optB88-vdW run on GaAlLi2I8 in #5 finished: calculated minimum vertical band gap = 2.675 eV